{"compound": "AgAlTeS", "space_group": "No. 9", "system": "(110)-oriented surface, top layer Ag, then Te, from the bulk band edges", "method": "r2SCAN+rVV10", "electron affinity [eV]": 3.61}
{"compound": "In2Te2S", "space_group": "No. 44", "system": "(130)-oriented surface, top layer In, then Te, from the bulk band edges", "method": "r2SCAN+rVV10", "electron affinity [eV]": 4.85}
{"compound": "Cs3Cr2Br9", "space_group": "No. 194", "system": "(0001)-oriented surface, top layer Cs, then 3 Br, from the bulk band edges", "method": "r2SCAN+U+rVV10", "electron affinity [eV]": 4.29}
{"compound": "Na3NiH5", "space_group": "No. 63", "system": "(111)-oriented surface, top layer Na, then Na and 2 H, from the bulk band edges", "method": "r2SCAN", "electron affinity [eV]": 1.95}
{"compound": "AgInGa4Te8", "space_group": "C2", "system": "(001) surface, ending in Te over AgGa, from the bulk band edges", "method": "HSE06", "electron affinity [eV]": 4.95}
{"compound": "Ti2Pd2InBi", "space_group": "No. 122", "system": "(211)-oriented surface, top layer a half layer of TiIn, then Pd and TiIn, from the bulk band edges", "method": "r2SCAN", "electron affinity [eV]": 3.89}
{"compound": "double perovskite La2ZnIrO6", "system": "(010)-oriented surface, top layer 2 O, then La, from the bulk band edges", "method": "r2SCAN", "electron affinity [eV]": 4.58}
{"compound": "BaSrMnSe3", "space_group": "No. 62", "system": "(101)-oriented surface, top layer Mn, then 3 Se, from the bulk band edges", "method": "HSE06", "electron affinity [eV]": 2.84}
{"compound": "Ba7Nb(BO3)6", "space_group": "No. 148", "system": "(10-10)-oriented surface, top layer 2 O, then BaB2O, from the bulk band edges", "method": "HSE06", "electron affinity [eV]": 0.73}
{"compound": "simmonsite (Na2LiAlF6)", "system": "(001)-oriented surface, top layer a half layer of Na, then F, from the bulk band edges", "method": "HSE06", "electron affinity [eV]": -0.82}
{"compound": "Gd3Y13O24", "space_group": "C2", "system": "(001) surface, ending in YO2 over Y2O, from the bulk band edges", "method": "r2SCAN", "electron affinity [eV]": 0.76}
{"compound": "Bi4FeS7", "space_group": "No. 12", "system": "(010)-oriented surface, top layer Bi4FeS7, then Bi4FeS7, from the bulk band edges", "method": "r2SCAN", "electron affinity [eV]": 4.15}
{"compound": "BeSnAsP", "space_group": "Cc", "system": "(20-1) surface, ending in As over Be, from the bulk band edges", "method": "HSE06", "electron affinity [eV]": 3.82}
{"compound": "BeSnSb2", "space_group": "No. 122", "system": "(101)-oriented surface, top layer a half layer of Sb, then Be, from the bulk band edges", "method": "HSE06", "electron affinity [eV]": 3.90}
{"compound": "AgZnPS4", "space_group": "No. 33", "system": "(100)-oriented surface, top layer 2 S, then Zn, from the bulk band edges", "method": "HSE06", "electron affinity [eV]": 3.30}
{"compound": "MnGa2F6", "space_group": "No. 15", "system": "(110)-oriented surface, top layer F, then Ga and F, from the bulk band edges", "method": "r2SCAN+U", "electron affinity [eV]": 3.69}